Computed values

[HSE06] 4H-SiC, Mo in an interstitial position, most stable geometry for each charge state (remark: not checked against measurements): relaxation volume in charge state +1 with the Fermi level at the valence band maximum = 14.3 Å3, ΔV_rel (q = +1, EF = EC) = 14.7 Å3, gradient of formation energy against tensile biaxial strain, (001) plane, charge +1, p-type limit (EF at VBM) = -497 meV/%, slope of defect formation energy vs. tensile strain, uniaxial stress along [100], charge +1, Fermi level at the valence band edge = -197 meV/%
[LAK on r²SCAN geometries] amorphous In-Ga-Zn oxide (In:Ga:Zn = 1:3:6), O atom (bonded to 1 In, 1 Ga and 2 Zn; 2.41 Å from the defect) at an O vacancy holding one H (charge -1; as H on metal; the missing O was bonded to 2 In, 1 Ga and 1 Zn; nearest metals In at 2.0 Å, Zn at 2.0 Å, Ga at 2.5 Å, In at 2.6 Å and Zn at 3.1 Å) (remark: such values missed their lab check; a learned potential made the glass; the structure isn't a minimum in HSE06; metals trap two of the electrons, and in HSE06 such forms are almost never as stable as charge +1; includes a lasting rearrangement of the glass): C_Q(¹⁷O) = -2.81 MHz